Within HSE06@PBE, monoclinic AlB₂N₃ (Cm) (+1.2% (001) biaxial strain) is found to have a computed lowest direct band-gap energy E_dir of 4.661 eV.